DFT results

Calculations on the reaction Ge-O-H* + AlMe3 → Ge-O-AlMe2* + CH4 (next cycle's ligand exchange; following O-H* + GeCl4 → O-GeCl3* + HCl and then O-GeCl3* + H2O → O-GeCl2(OH)* + HCl and then O-GeCl2(OH)* + H2O → O-GeCl(OH)2* + HCl and then O-GeCl(OH)2* + H2O → O-Ge(OH)3* + HCl; the grafted Ge is bonded to one O of the surface) on α-cristobalite SiO2(101) with 4.9 single silanols per nm² (1.63 nm² cell) with r2SCAN+rVV10 (remark: charges from the smooth valence density) yield a Bader atomic charge on the reacting O centre at the saddle point of -1.35 e, a Bader atomic charge on the reacting H centre at the saddle point of 0.53 e, a Bader atomic charge on the reacting Al centre at the saddle point of 2.32 e and a Bader atomic charge on the reacting C centre at the saddle point of -0.67 e.